Compound & System & Functional & Shortest bond from adsorbate O to surface Ir [Å] & Longest O-H bond length within the adsorbate [Å] \\
\hline
H$_{2}$O adsorbed on Ir(211) already carrying 1.8 CH$_{2}$CHCH$_{2}$ adsorbates per square nanometre & 1.09 nm² cell & rev-vdW-DF2 & 2.30 & 0.99 \\